Simulation summary

PET-OMat, harmonic, on a structure that the potential relaxed and DFT didn't predicts that CrSnF7 (No. 20) has a lowest zone-center optical phonon frequency (MLIP, imaginary shown as negative) of 65 cm⁻¹, a maximum phonon frequency at Γ from a machine-learned interatomic potential (no NAC) of 653 cm⁻¹, a lowest cell-doubling zone-boundary phonon frequency (MLIP, imaginary modes shown as negative) of 27 cm⁻¹, a largest imaginary phonon frequency from a machine-learning potential (given as negative, 0 if none) of 0 cm⁻¹, a MLIP maximum phonon frequency of 671 cm⁻¹ and an average vibrational frequency calculated with a machine-learned force field of 291 cm⁻¹.
PET-MAD, harmonic, on a structure that the potential relaxed and DFT didn't predicts that Sc2SnTe5 (No. 8) has a lowest zone-center optical phonon frequency (MLIP, imaginary shown as negative) of 10 cm⁻¹, a maximum phonon frequency at Γ from a machine-learned interatomic potential (no NAC) of 267 cm⁻¹, a lowest cell-doubling zone-boundary phonon frequency (MLIP, imaginary modes shown as negative) of 4 cm⁻¹, a largest imaginary phonon frequency from a machine-learning potential (given as negative, 0 if none) of 0 cm⁻¹, a MLIP maximum phonon frequency of 267 cm⁻¹ and an average vibrational frequency calculated with a machine-learned force field of 112 cm⁻¹.
PET-OMat, harmonic, on a structure that the potential relaxed and DFT didn't gives Bi2CrS4 (No. 11) a lowest zone-center optical phonon frequency (MLIP, imaginary shown as negative) of 8 cm⁻¹, a maximum phonon frequency at Γ from a machine-learned interatomic potential (no NAC) of 322 cm⁻¹, a lowest cell-doubling zone-boundary phonon frequency (MLIP, imaginary modes shown as negative) of 4 cm⁻¹, a largest imaginary phonon frequency from a machine-learning potential (given as negative, 0 if none) of 0 cm⁻¹, a MLIP maximum phonon frequency of 323 cm⁻¹ and an average vibrational frequency calculated with a machine-learned force field of 175 cm⁻¹.
PET-OMat, harmonic, on a structure that the potential relaxed and DFT didn't gives GeTaS4 (No. 38) a lowest zone-center optical phonon frequency (MLIP, imaginary shown as negative) of -9 cm⁻¹, a maximum phonon frequency at Γ from a machine-learned interatomic potential (no NAC) of 434 cm⁻¹, a lowest cell-doubling zone-boundary phonon frequency (MLIP, imaginary modes shown as negative) of -12 cm⁻¹ and a MLIP maximum phonon frequency of 434 cm⁻¹.
PET-OMat, harmonic, on a structure that the potential relaxed and DFT didn't gives Fe2AlSn (P-3m1) a lowest zone-center optical phonon frequency (MLIP, imaginary shown as negative) of 10 cm⁻¹, a maximum phonon frequency at Γ from a machine-learned interatomic potential (no NAC) of 444 cm⁻¹, a lowest cell-doubling zone-boundary phonon frequency (MLIP, imaginary modes shown as negative) of -37 cm⁻¹, a largest imaginary phonon frequency from a machine-learning potential (given as negative, 0 if none) of -37 cm⁻¹ and a MLIP maximum phonon frequency of 451 cm⁻¹.
PET-MAD, harmonic, on a structure that the potential relaxed and DFT didn't gives CuZn3O3 (No. 25) a lowest zone-center optical phonon frequency (MLIP, imaginary shown as negative) of 11 cm⁻¹, a maximum phonon frequency at Γ from a machine-learned interatomic potential (no NAC) of 575 cm⁻¹, a lowest cell-doubling zone-boundary phonon frequency (MLIP, imaginary modes shown as negative) of -54 cm⁻¹, a largest imaginary phonon frequency from a machine-learning potential (given as negative, 0 if none) of -54 cm⁻¹ and a MLIP maximum phonon frequency of 578 cm⁻¹.
PET-MAD, harmonic, on a structure that the potential relaxed and DFT didn't gives BiAl3O6 (No. 36) a lowest zone-center optical phonon frequency (MLIP, imaginary shown as negative) of 58 cm⁻¹, a maximum phonon frequency at Γ from a machine-learned interatomic potential (no NAC) of 929 cm⁻¹, a lowest cell-doubling zone-boundary phonon frequency (MLIP, imaginary modes shown as negative) of 34 cm⁻¹, a largest imaginary phonon frequency from a machine-learning potential (given as negative, 0 if none) of 0 cm⁻¹, a MLIP maximum phonon frequency of 941 cm⁻¹ and an average vibrational frequency calculated with a machine-learned force field of 434 cm⁻¹.
a learned potential, harmonic, on a structure that the potential relaxed and DFT didn't predicts that InGaSb4 (No. 8) has a lowest zone-center optical phonon frequency (MLIP, imaginary shown as negative) of 5 cm⁻¹, a maximum phonon frequency at Γ from a machine-learned interatomic potential (no NAC) of 231 cm⁻¹, a lowest cell-doubling zone-boundary phonon frequency (MLIP, imaginary modes shown as negative) of 2 cm⁻¹, a largest imaginary phonon frequency from a machine-learning potential (given as negative, 0 if none) of 0 cm⁻¹, a MLIP maximum phonon frequency of 231 cm⁻¹ and an average vibrational frequency calculated with a machine-learned force field of 123 cm⁻¹.
PET-MAD, harmonic, on a structure that the potential relaxed and DFT didn't gives PtCu2P2 (Pca21) a lowest zone-center optical phonon frequency (MLIP, imaginary shown as negative) of -26 cm⁻¹, a maximum phonon frequency at Γ from a machine-learned interatomic potential (no NAC) of 462 cm⁻¹, a lowest cell-doubling zone-boundary phonon frequency (MLIP, imaginary modes shown as negative) of -26 cm⁻¹, a largest imaginary phonon frequency from a machine-learning potential (given as negative, 0 if none) of -26 cm⁻¹ and a MLIP maximum phonon frequency of 467 cm⁻¹.
PET-MAD, harmonic, on a structure that the potential relaxed and DFT didn't predicts that MgAuInSe2 (No. 11) has a lowest zone-center optical phonon frequency (MLIP, imaginary shown as negative) of -12 cm⁻¹, a maximum phonon frequency at Γ from a machine-learned interatomic potential (no NAC) of 324 cm⁻¹, a lowest cell-doubling zone-boundary phonon frequency (MLIP, imaginary modes shown as negative) of -12 cm⁻¹, a largest imaginary phonon frequency from a machine-learning potential (given as negative, 0 if none) of -12 cm⁻¹ and a MLIP maximum phonon frequency of 324 cm⁻¹.
PET-MAD, harmonic, on a structure that the potential relaxed and DFT didn't predicts that Ga4Ge3 (C2/m) has a lowest zone-center optical phonon frequency (MLIP, imaginary shown as negative) of 15 cm⁻¹, a maximum phonon frequency at Γ from a machine-learned interatomic potential (no NAC) of 298 cm⁻¹, a lowest cell-doubling zone-boundary phonon frequency (MLIP, imaginary modes shown as negative) of 8 cm⁻¹, a largest imaginary phonon frequency from a machine-learning potential (given as negative, 0 if none) of 0 cm⁻¹, a MLIP maximum phonon frequency of 298 cm⁻¹ and an average vibrational frequency calculated with a machine-learned force field of 154 cm⁻¹.
PET-MAD, harmonic, on a structure that the potential relaxed and DFT didn't predicts that MgPtMoO6 (I41/amd) has a lowest zone-center optical phonon frequency (MLIP, imaginary shown as negative) of 48 cm⁻¹, a maximum phonon frequency at Γ from a machine-learned interatomic potential (no NAC) of 953 cm⁻¹, a lowest cell-doubling zone-boundary phonon frequency (MLIP, imaginary modes shown as negative) of 30 cm⁻¹, a largest imaginary phonon frequency from a machine-learning potential (given as negative, 0 if none) of 0 cm⁻¹, a MLIP maximum phonon frequency of 953 cm⁻¹ and an average vibrational frequency calculated with a machine-learned force field of 386 cm⁻¹.
PET-MAD, harmonic, on a structure that the potential relaxed and DFT didn't predicts that ZrAsF (No. 3) has a lowest zone-center optical phonon frequency (MLIP, imaginary shown as negative) of 17 cm⁻¹, a maximum phonon frequency at Γ from a machine-learned interatomic potential (no NAC) of 589 cm⁻¹, a lowest cell-doubling zone-boundary phonon frequency (MLIP, imaginary modes shown as negative) of -30 cm⁻¹, a largest imaginary phonon frequency from a machine-learning potential (given as negative, 0 if none) of -30 cm⁻¹ and a MLIP maximum phonon frequency of 589 cm⁻¹.
PET-OMat, harmonic, on a structure that the potential relaxed and DFT didn't predicts that Cu2CoSbO5 (No. 14) has a lowest zone-center optical phonon frequency (MLIP, imaginary shown as negative) of 63 cm⁻¹, a maximum phonon frequency at Γ from a machine-learned interatomic potential (no NAC) of 720 cm⁻¹, a lowest cell-doubling zone-boundary phonon frequency (MLIP, imaginary modes shown as negative) of 39 cm⁻¹, a largest imaginary phonon frequency from a machine-learning potential (given as negative, 0 if none) of 0 cm⁻¹, a MLIP maximum phonon frequency of 720 cm⁻¹ and an average vibrational frequency calculated with a machine-learned force field of 325 cm⁻¹.
PET-MAD, harmonic, on a structure that the potential relaxed and DFT didn't gives MgSi2Se5 (No. 51) a lowest zone-center optical phonon frequency (MLIP, imaginary shown as negative) of 25 cm⁻¹, a maximum phonon frequency at Γ from a machine-learned interatomic potential (no NAC) of 494 cm⁻¹, a lowest cell-doubling zone-boundary phonon frequency (MLIP, imaginary modes shown as negative) of 12 cm⁻¹, a largest imaginary phonon frequency from a machine-learning potential (given as negative, 0 if none) of 0 cm⁻¹, a MLIP maximum phonon frequency of 501 cm⁻¹ and an average vibrational frequency calculated with a machine-learned force field of 204 cm⁻¹.
PET-MAD, harmonic, on a structure that the potential relaxed and DFT didn't predicts that TiSbCO5 (No. 12) has a lowest zone-center optical phonon frequency (MLIP, imaginary shown as negative) of 35 cm⁻¹, a maximum phonon frequency at Γ from a machine-learned interatomic potential (no NAC) of 1599 cm⁻¹, a lowest cell-doubling zone-boundary phonon frequency (MLIP, imaginary modes shown as negative) of 23 cm⁻¹, a largest imaginary phonon frequency from a machine-learning potential (given as negative, 0 if none) of 0 cm⁻¹, a MLIP maximum phonon frequency of 1664 cm⁻¹ and an average vibrational frequency calculated with a machine-learned force field of 445 cm⁻¹.
PET-MAD, harmonic, on a structure that the potential relaxed and DFT didn't gives Ga3Se4 (No. 58) a lowest zone-center optical phonon frequency (MLIP, imaginary shown as negative) of 21 cm⁻¹, a maximum phonon frequency at Γ from a machine-learned interatomic potential (no NAC) of 319 cm⁻¹, a lowest cell-doubling zone-boundary phonon frequency (MLIP, imaginary modes shown as negative) of 13 cm⁻¹, a largest imaginary phonon frequency from a machine-learning potential (given as negative, 0 if none) of 0 cm⁻¹, a MLIP maximum phonon frequency of 319 cm⁻¹ and an average vibrational frequency calculated with a machine-learned force field of 156 cm⁻¹.
PET-MAD, harmonic, on a structure that the potential relaxed and DFT didn't gives Ba2Sr2BeO5 (No. 12) a lowest zone-center optical phonon frequency (MLIP, imaginary shown as negative) of -18 cm⁻¹, a maximum phonon frequency at Γ from a machine-learned interatomic potential (no NAC) of 771 cm⁻¹, a lowest cell-doubling zone-boundary phonon frequency (MLIP, imaginary modes shown as negative) of -18 cm⁻¹, a largest imaginary phonon frequency from a machine-learning potential (given as negative, 0 if none) of -18 cm⁻¹ and a MLIP maximum phonon frequency of 801 cm⁻¹.
PET-MAD, harmonic, on a structure that the potential relaxed and DFT didn't gives Sc3WN5 (No. 11) a lowest zone-center optical phonon frequency (MLIP, imaginary shown as negative) of 83 cm⁻¹, a maximum phonon frequency at Γ from a machine-learned interatomic potential (no NAC) of 928 cm⁻¹, a lowest cell-doubling zone-boundary phonon frequency (MLIP, imaginary modes shown as negative) of 47 cm⁻¹, a largest imaginary phonon frequency from a machine-learning potential (given as negative, 0 if none) of 0 cm⁻¹, a MLIP maximum phonon frequency of 928 cm⁻¹ and an average vibrational frequency calculated with a machine-learned force field of 393 cm⁻¹.
PET-MAD, harmonic, on a structure that the potential relaxed and DFT didn't gives YCu3O6 (P-3m1) a lowest zone-center optical phonon frequency (MLIP, imaginary shown as negative) of 45 cm⁻¹, a maximum phonon frequency at Γ from a machine-learned interatomic potential (no NAC) of 653 cm⁻¹, a lowest cell-doubling zone-boundary phonon frequency (MLIP, imaginary modes shown as negative) of -145 cm⁻¹, a largest imaginary phonon frequency from a machine-learning potential (given as negative, 0 if none) of -145 cm⁻¹ and a MLIP maximum phonon frequency of 663 cm⁻¹.
PET-MAD, harmonic, on a structure that the potential relaxed and DFT didn't gives Nb8Si (No. 12) a lowest zone-center optical phonon frequency (MLIP, imaginary shown as negative) of 30 cm⁻¹, a maximum phonon frequency at Γ from a machine-learned interatomic potential (no NAC) of 384 cm⁻¹, a lowest cell-doubling zone-boundary phonon frequency (MLIP, imaginary modes shown as negative) of 10 cm⁻¹, a largest imaginary phonon frequency from a machine-learning potential (given as negative, 0 if none) of 0 cm⁻¹, a MLIP maximum phonon frequency of 387 cm⁻¹ and an average vibrational frequency calculated with a machine-learned force field of 171 cm⁻¹.
PET-MAD, harmonic, on a structure that the potential relaxed and DFT didn't gives CaLa2ZrSe6 (P21/c) a lowest zone-center optical phonon frequency (MLIP, imaginary shown as negative) of 54 cm⁻¹, a maximum phonon frequency at Γ from a machine-learned interatomic potential (no NAC) of 252 cm⁻¹, a lowest cell-doubling zone-boundary phonon frequency (MLIP, imaginary modes shown as negative) of 32 cm⁻¹, a largest imaginary phonon frequency from a machine-learning potential (given as negative, 0 if none) of 0 cm⁻¹, a MLIP maximum phonon frequency of 270 cm⁻¹ and an average vibrational frequency calculated with a machine-learned force field of 129 cm⁻¹.
PET-OMat, harmonic, on a structure that the potential relaxed and DFT didn't predicts that Sr3YFeN4 (No. 11) has a lowest zone-center optical phonon frequency (MLIP, imaginary shown as negative) of -95 cm⁻¹, a maximum phonon frequency at Γ from a machine-learned interatomic potential (no NAC) of 710 cm⁻¹, a lowest cell-doubling zone-boundary phonon frequency (MLIP, imaginary modes shown as negative) of -95 cm⁻¹, a largest imaginary phonon frequency from a machine-learning potential (given as negative, 0 if none) of -95 cm⁻¹ and a MLIP maximum phonon frequency of 710 cm⁻¹.
PET-MAD, harmonic, on a structure that the potential relaxed and DFT didn't predicts that Zr2SiN4 (No. 51) has a lowest zone-center optical phonon frequency (MLIP, imaginary shown as negative) of 76 cm⁻¹, a maximum phonon frequency at Γ from a machine-learned interatomic potential (no NAC) of 824 cm⁻¹, a lowest cell-doubling zone-boundary phonon frequency (MLIP, imaginary modes shown as negative) of 38 cm⁻¹, a largest imaginary phonon frequency from a machine-learning potential (given as negative, 0 if none) of 0 cm⁻¹, a MLIP maximum phonon frequency of 859 cm⁻¹ and an average vibrational frequency calculated with a machine-learned force field of 433 cm⁻¹.